Formula, Symmetry, Theory, Stiffness matrix element C11 [GPa], Stiffness matrix element C12 [GPa], Stiffness matrix element C13 [GPa], Stiffness matrix element C22 [GPa], Stiffness matrix element C23 [GPa], Stiffness matrix element C33 [GPa]
Y6C2S, C2/m, DFT (r2SCAN), 90.4, 37.6, 53.4, 143, 32.7, 106
Sc6As2S, C2/m, DFT (r2SCAN), 104, 54.0, 59.7, 162, 54.2, 157